DFT results

Q: What does r²SCAN shifted to the HSE06 gap give for Ca2La2MgTi3O12 (P21/c, #14)?
A: The direct absorption onset at α = 1 μm⁻¹ is 3.99 eV, the computed energy difference ΔE (absorption onset minus band gap) is 0.48 eV, the direct absorption onset at α = 10 μm⁻¹ is 4.35 eV, the coefficient of direct absorption for 589 nm light is 0.00 per μm and the photovoltaic efficiency limit of a 0.5 μm film from direct optical transitions is 0.1 %.

Q: What does r2SCAN give for Sc2MgPd (P4/mmm, #123)?
A: The number of interstitial electrons per formula unit is 0.86.